With SOGGA, we obtain for a (001) slab of AlSb (P4_2/mnm) (10.9 Å thick) (remark: doubtful: it includes the strain energy of another functional's geometry) an E_surf of 0.54 J/m2.
Calculations on a (100) slab of Ag2Al (P4/nmm) (5.7 Å thick) with HSE06 hybrid DFT (remark: doubtful: it includes the strain energy of another functional's geometry) yield an E_surf of 0.78 J/m2.
Calculations on a (11-20) slab of SrMgPd4Sn2 (R-3m) (6.8 Å thick) with HSE12s (remark: doubtful: it includes the strain energy of another functional's geometry) yield an E_surf of 0.91 J/m2.
With BEEF-vdW, we obtain for a (10-10) slab of Co5Ni (P-62m) (3.7 Å thick) (remark: doubtful: it includes the strain energy of another functional's geometry) an E_surf of 2.57 J/m2.
Calculations on the (110) surface of HfTi3Pd2 (P4mm) (4.4 Å film) with r2SCAN meta-GGA yield an E_surf of 1.96 J/m2.
With r2SCAN+rVV10, we obtain for a (010) slab of HfZrCoSi2 (C2/m) (7.7 Å thick) an E_surf of 2.86 J/m2.
Calculations on a (010) slab of Hf3PTe3 (P2_1/m) (3.8 Å thick) with HSE06 hybrid DFT (remark: doubtful: it includes the strain energy of another functional's geometry) yield an E_surf of 0.83 J/m2.
Calculations on a (010) slab of Ga (Cmcm) (4.0 Å thick) with r2SCAN meta-GGA yield an E_surf of 0.78 J/m2. As measured, Ga (Cmce) has a mean surface energy of 0.77 J/m² (293 K).
Calculations on a (001) slab of sellaite (MgF2) (13.8 Å thick) with r2SCAN+D4 yield an E_surf of 1.24 J/m2.
With DFT-LDA, we obtain for the (10-11) surface of Cu6Zn (R-3) (12.7 Å film) (remark: doubtful: it includes the strain energy of another functional's geometry) an E_surf of 2.06 J/m2.
Calculations on a (100) slab of Ti5In2Sn (I4/mmm) (8.3 Å thick) with HISS (remark: doubtful: it includes the strain energy of another functional's geometry) yield an E_surf of 1.71 J/m2.
With r2SCAN meta-GGA, we obtain for a (010) slab of FeSbSe (P2_1/c) (6.0 Å thick) an E_surf of 0.95 J/m2.
Calculations on a (110) slab of LiNbOsSn (F-43m) (13.4 Å thick) with PET-MAD-S 1.6 (machine-learned potential) yield an E_surf of 1.55 J/m2.
With DFT (PBEsol), we obtain for the (100) surface of MgCd2SSe2 (Cmc21) (18.9 Å film) an E_surf of 0.34 J/m2.
With r2SCAN meta-GGA, we obtain for the (110) surface of CrAs2 (Cmc21) (8.8 Å film) an E_surf of 0.56 J/m2.
Calculations on a (001) slab of SrMg4Ag2 (P4_2/mnm) (11.4 Å thick) with SCAN+rVV10 (remark: doubtful: it includes the strain energy of another functional's geometry) yield an E_surf of 0.95 J/m2.
With PET-OMAD-S (machine-learned potential), we obtain for a (110) slab of Sc5AuAl4 (P4/mmm) (4.8 Å thick) an E_surf of 1.34 J/m2.
Calculations on a (010) slab of RuSbAs (P2_1/c) (16.1 Å thick) with TM (remark: doubtful: it includes the strain energy of another functional's geometry) yield an E_surf of 1.53 J/m2.
Calculations on the (0001) surface of Fe2Co3 (R-3m) (10.1 Å film) with PET-OMat-S (machine-learned potential) (remark: not the ground state) yield an E_surf of 2.35 J/m2.
Calculations on a (100) slab of YMnSiN (P4/nmm) (7.2 Å thick) with DFT-LDA (remark: doubtful: it includes the strain energy of another functional's geometry) yield an E_surf of 2.13 J/m2.
Calculations on a (010) slab of InAlPSb (Cc) (8.5 Å thick) with PET-OMat-S (machine-learned potential) yield an E_surf of 0.52 J/m2.
Calculations on the (100) surface of Nb5Pd2 (I4/mmm) (8.2 Å film) with DFT (PBEsol) yield an E_surf of 2.58 J/m2.
Calculations on a (010) slab of MnBiSe2Br (Pnma) (8.0 Å thick) with r2SCAN+rVV10 (remark: not the ground state; doubtful: it includes the strain energy of another functional's geometry) yield an E_surf of 0.49 J/m2.
With r2SCAN+SOC, we obtain for a (001) slab of WIr3 (Pmmn) (9.6 Å thick) (remark: doubtful: it includes the strain energy of another functional's geometry) an E_surf of 2.98 J/m2.
Calculations on a (100) slab of K2CuVS4 (Fddd) (5.3 Å thick) with HSE06 hybrid DFT (remark: doubtful: it includes the strain energy of another functional's geometry) yield an E_surf of 0.72 J/m2.
Calculations on a (100) slab of TiNi2Cu (Pmmn) (4.2 Å thick) with DFT (PBEsol) yield an E_surf of 2.18 J/m2.
With r2SCAN+SOC, we obtain for a (010) slab of WSb2S (C2/m) (4.8 Å thick) (remark: doubtful: it includes the strain energy of another functional's geometry) an E_surf of 0.82 J/m2.
With r2SCAN meta-GGA, we obtain for a (100) slab of SrZnGa2Sn (Imm2) (8.9 Å thick) an E_surf of 0.63 J/m2.
With r2SCAN+rVV10, we obtain for a (100) slab of VFePtPd (I-4m2) (3.8 Å thick) (remark: doubtful: it includes the strain energy of another functional's geometry) an E_surf of 2.66 J/m2.
With EAM (force field), we obtain for a (010) slab of Pt2Cu13 (P-1) (10.7 Å thick) an E_surf of 2.51 J/m2.
Calculations on a (001) slab of NbSn2 (I4/mmm) (18.5 Å thick) with HSE06 hybrid DFT (remark: doubtful: it includes the strain energy of another functional's geometry) yield an E_surf of 1.12 J/m2.
With vdW-DF3-opt2, we obtain for a (001) slab of NbNiB2 (Pnma) (12.2 Å thick) (remark: doubtful: it includes the strain energy of another functional's geometry) an E_surf of 3.31 J/m2.